Computed values

Q: What does transition-state theory on PBE0-D3(BJ) give for the gas-phase reaction RuCl3 + H2 → RuHCl2 + HCl (remark: not checked against measurements; oxidative addition wasn't searched)?
A: The base-10 logarithm of the per-molecule reaction rate in s⁻¹ at 200 °C and p(co-reactant) = 100 Pa is -0.9, the base-10 logarithm of the per-molecule reaction rate in s⁻¹ at 300 °C and p(co-reactant) = 100 Pa is 0.0 and the base-10 logarithm of the per-molecule reaction rate in s⁻¹ at 400 °C and p(co-reactant) = 100 Pa is 0.6.